DFT results

transition-state theory on rev-vdW-DF2//r2SCAN+rVV10 gives the reaction MoCl5 → MoCl5* (between the inhibitors) at a full inhibitor layer of aniline (bound by aniline + OH* → C6H6N* + H2O; 3.6 per nm²) on wz-CoO(0001) with 5.7 bridging OH nm⁻², as a model of the native oxide on cobalt (cell footprint 1.40 nm², gas pressure set to 10 Pa) (remark: not checked against measurements; from a constrained structure, not a true saddle; its electronic state is in doubt; the adsorbed precursor is ionized, so this holds only at about one per cell; the top may be a constrained point on the way into the layer; this method nearly closes the oxide's gap; with estimated vibrations) a log10 of the first-order rate constant for reaction of the adsorbed species, in s⁻¹, at 400 °C of 8.0.
transition-state theory on ωB97M-V//r2SCAN+rVV10 predicts that the reaction O-[C3H9Si]* + HfCl4 → O-HfCl3* + [C3H9Si]Cl at a full inhibitor layer of (dimethylamino)trimethylsilane (bound by SiMe3(NMe2) + H* → SiC3H9* + C2H7N; 2.5 per nm²) on a-HfO2 (6.7 OH/nm²) (cell footprint 1.19 nm², gas pressure set to 10 Pa) (remark: not checked against measurements; one patch of a glass that a learned potential made; with estimated vibrations) has a log10 of the first-order rate constant for reaction of the adsorbed species, in s⁻¹, at 250 °C of 1.9.
transition-state theory on rev-vdW-DF2//r2SCAN+rVV10 gives the reaction [C6H6N]* + Ru(C6H6)(chd) → [C6H6N]Ru(C6H6)* + chd (Ru(C6H6)(chd) = (benzene)(1,3-cyclohexadiene)ruthenium) at a full inhibitor layer of aniline (bound by aniline → C6H6N* + ½ H2; 1.9 per nm²) on bare Ru(0001) (1.57 nm² cell, gas at 10 Pa) (remark: not checked against measurements; from a constrained structure, not a true saddle; the true top may be higher; with estimated vibrations) a log10 of the first-order rate constant for reaction of the adsorbed species, in s⁻¹, at 250 °C of -0.2.
transition-state theory on optB88-vdW//r2SCAN+rVV10 gives the reaction AlMe2(OiPr) → AlMe(OiPr)* + Me* (AlMe2(OiPr) = isopropoxodimethylaluminium) at a full inhibitor layer of butanethiol (bound by BuSH → C4H9S* + ½ H2; 6.1 per nm²), less one molecule per cell, on clean Cu(111) surface (cell footprint 1.48 nm², gas pressure set to 10 Pa) (remark: not checked against measurements; with estimated vibrations) a log10 of the first-order rate constant for reaction of the adsorbed species, in s⁻¹, at 250 °C of -2.2.
transition-state theory on rev-vdW-DF2//r2SCAN+rVV10 predicts that the reaction Ru(EtCp)* + H2 → RuH(EtCp)* + H* (with that H on an atom that held the fragment) on amorphous SiO2 with 4.1 OH per nm², carrying the product of O-H* + Ru(EtCp)(dmpd) → O-Ru(EtCp)* + Hdmpd (cell footprint 1.45 nm², gas pressure set to 10 Pa) (remark: not checked against measurements; one patch of a glass that a learned potential made; the precursor's own reaction is doubtful; the reference surface isn't in its lowest form; the reference surface relaxed to a lower form; the slab has a lower form) has a log10 of the first-order rate constant for reaction of the adsorbed species, in s⁻¹, at 250 °C of 5.0.
transition-state theory on HSE06-D3(BJ)//r2SCAN+rVV10 gives the reaction PCl3 → PCl2* + Cl* on H/Si(100)-(2×1) at one H per dimer atom (cell footprint 1.18 nm², gas pressure set to 10 Pa) (remark: r2SCAN+rVV10 missed its lab check on sticking probabilities; with estimated vibrations) a log10 of the first-order rate constant for reaction of the adsorbed species, in s⁻¹, at 250 °C of -2.4.
transition-state theory on optB88-vdW//r2SCAN+rVV10 gives the reaction O-H* + Ru(tmm)(CO)3 → O-Ru(CO)3(tmm·H)* (Ru(tmm)(CO)3 = tricarbonyl(trimethylenemethane)ruthenium) at a full inhibitor layer of acetylacetone (enol) (bound by Hacac + OH* → C5H7O2* + H2O; 3.6 per nm²) on a-Al2O3 (7.2 OH/nm²) (cell footprint 1.11 nm², gas pressure set to 10 Pa) (remark: not checked against measurements; a higher saddle may lie on the way; a surface atom is drawn up, over an unknown barrier; an unconfirmed saddle; one patch of a glass that a learned potential made; the slab has a lower form; with estimated vibrations) a log10 of the first-order rate constant for reaction of the adsorbed species, in s⁻¹, at 250 °C of -10.5.
transition-state theory on optB88-vdW//r2SCAN+rVV10 predicts that the reaction Mo(NtBu)2(NMe2)2 → C12H29MoN4* + H* (by C-H scission, with the H going to the surface's N; Mo(NtBu)2(NMe2)2 = bis(tert-butylimido)bis(dimethylamido)molybdenum) on clean TiN (100) facet (cell footprint 1.78 nm², gas pressure set to 10 Pa) (remark: r2SCAN+rVV10 missed its lab check on sticking probabilities; other bonds change too; with estimated vibrations) has a log10 of the first-order rate constant for reaction of the adsorbed species, in s⁻¹, at 250 °C of -4.6.
transition-state theory on rev-vdW-DF2//r2SCAN+rVV10 gives the reaction Ru(PhEt)(Et-chd) → Ru(PhEt)* + Et-chd (Ru(PhEt)(Et-chd) = (1-ethyl-1,4-cyclohexadiene)(ethylbenzene)ruthenium) on β-Si3N4(0001) with 6.0 OH/nm² and 6.0 NH/nm² (cell footprint 1.50 nm², gas pressure set to 10 Pa) (remark: this method missed its lab check on sticking probabilities; a lower path may exist; from a constrained structure, not a true saddle; the slab has a lower form; with estimated vibrations) a log10 of the first-order rate constant for reaction of the adsorbed species, in s⁻¹, at 250 °C of -16.3.
transition-state theory on HSE06-D3(BJ)//r2SCAN+rVV10 predicts that the reaction [C5H7O2]* + Hf(NMe2)4 → NMe2* + [C5H7O2]Hf(NMe2)3* (Hf(NMe2)4 = tetrakis(dimethylamido)hafnium) at a full inhibitor layer of acetylacetone (enol) (bound by Hacac + OH* → C5H7O2* + H2O; 3.0 per nm²) on hydroxylated m-ZrO2(-111) slab carrying 4.5 bridging OH per nm² (cell footprint 1.33 nm², gas pressure set to 10 Pa) (remark: not checked against measurements; from a constrained structure, not a true saddle; with estimated vibrations) has a log10 of the first-order rate constant for reaction of the adsorbed species, in s⁻¹, at 250 °C of -33.1.
transition-state theory on optB88-vdW//r2SCAN+rVV10 gives the reaction Ta(NMe2)5 → Ta(NMe2)4* + NMe2* (with further changes of bonds; Ta(NMe2)5 = pentakis(dimethylamido)tantalum) on OH-covered Cu2O(100) (5.6 bridging OH per nm²), a model for native Cu oxide (cell footprint 1.43 nm², gas pressure set to 10 Pa) (remark: r2SCAN+rVV10 missed its lab check on sticking probabilities; the saddle may be that of another motion; with estimated vibrations) a log10 of the first-order rate constant for reaction of the adsorbed species, in s⁻¹, at 250 °C of 5.5.
transition-state theory on optB88-vdW//r2SCAN+rVV10 predicts that the reaction [C5H13O2Si]* + Ru(tmm)(CO)3 → [C5H13O2Si]Ru(tmm)(CO)2* + CO (Ru(tmm)(CO)3 = tricarbonyl(trimethylenemethane)ruthenium) at a full inhibitor layer of trimethoxy(propyl)silane (bound by Si(nPr)(OMe)3 → SiC5H13O2* + CH2O* + ½ H2; 2.0 per nm²) on clean W(110) surface (cell footprint 1.48 nm², gas pressure set to 10 Pa) (remark: not checked against measurements; an unconfirmed saddle; with estimated vibrations) has a log10 of the first-order rate constant for reaction of the adsorbed species, in s⁻¹, at 250 °C of -4.5.
transition-state theory on rev-vdW-DF2//r2SCAN+rVV10 gives the reaction [C2H3O2]* + Ru(tmm)(CO)3 → [C2H3O2]Ru(tmm)(CO)2* + CO (Ru(tmm)(CO)3 = tricarbonyl(trimethylenemethane)ruthenium) at a full inhibitor layer of acetic acid (bound by AcOH + OH* → C2H3O2* + H2O; 3.4 per nm²) on W native oxide, modeled as a-WO3 with 4.1 OH/nm² (cell footprint 1.46 nm², gas pressure set to 10 Pa) (remark: not checked against measurements; an unconfirmed saddle; one patch of a glass that a learned potential made; with estimated vibrations) a log10 of the first-order rate constant for reaction of the adsorbed species, in s⁻¹, at 250 °C of -5.4.
transition-state theory on optB88-vdW//r2SCAN+rVV10 gives the reaction MoCl5 → MoCl5* (between the inhibitors) at a full inhibitor layer of butanethiol (bound by BuSH → C4H9S* + ½ H2; 5.9 per nm²) on clean Mo(110) surface (cell footprint 1.54 nm², gas pressure set to 10 Pa) (remark: not checked against measurements; each molecule is taken to wait as the bound ion; from a constrained structure, not a true saddle; the adsorbed precursor is ionized, so this holds only at about one per cell; the inhibitors move aside, over an unknown barrier; the top may be a constrained point on the way into the layer; with estimated vibrations) a log10 of the first-order rate constant for reaction of the adsorbed species, in s⁻¹, at 400 °C of -10.8.